DFT results

Compound, Symmetry, Case, Theory, Remark, Result
ZnAl2O4 spinel, Fd-3m, "Re substituting for Zn, 1 in 8", r2SCAN, "doubtful: a missing or small moment may come from starting with too little spin, or none", a 8.116 Å; average of the 4 shortest interatomic distances from the doping site 2.057 Å; volumetric strain based on volume per atom 1.313 %
CaRh2GaSi, No. 129, "Tl on the Ga site (Tl_Ga), substituted fraction x = 1/6", r2SCAN, -, a 4.152 Å; unit-cell parameter c 10.09 Å; average of the 4 shortest interatomic distances from the doping site 2.687 Å; volumetric strain based on volume per atom 1.711 %
KRhO2, No. 166, "Pt on the Rh site (Pt_Rh), substituted fraction x = 1/7", r2SCAN, -, a 3.226 Å; unit-cell parameter c 17.04 Å; average of the 6 shortest interatomic distances from the doping site 2.150 Å; volumetric strain based on volume per atom 1.373 %
SrLa2Ag, No. 99, -, r2SCAN, -, a 3.852 Å; unit-cell parameter c 9.464 Å